{"formula": "ordered In₀.₅Al₀.₅N", "sg": "No. 156", "case": "C_N (site 5 of 6), 5.56% C", "xc": "PBE+D3(BJ)", "remark": "doubtful", "total magnetization of the cell [Bohr magnetons]": 0.008, "maximum site-projected spin moment [Bohr magnetons]": 0.002}
{"formula": "(111)-oriented cuprite cuprous oxide surface", "case": "9.8 Å film", "xc": "DFT-PBEsol", "avg. NN distance r_NN [Å]": 1.829, "slab thickness between the outermost nuclei [Å]": 8.681, "shortest interatomic contact [Å]": 1.806}